DFT results

Formula & Space group & Case & Method & HSE06 conduction-band effective mass in the light-mass direction neglecting spin–orbit interaction [m₀] & Largest principal electron effective mass (HSE06, no spin-orbit coupling) [m₀] & Assured conduction-band density of states effective mass at the HSE06 level without spin–orbit interaction [m₀] & HSE06 electron complexity factor without spin-orbit coupling & Assured n-type complexity factor calculated with HSE06 neglecting spin-orbit interaction & Smallest direct gap from the lowest conduction band to the next higher band near the conduction band minimum (HSE06, no spin-orbit coupling) [eV] \\
\hline
Bi₃SbO₇ & #63 & carriers: electrons & DFT-HSE06 & 0.60 & 1.85 & 1.30 & 4.3 & 2.2 & 0.00 \\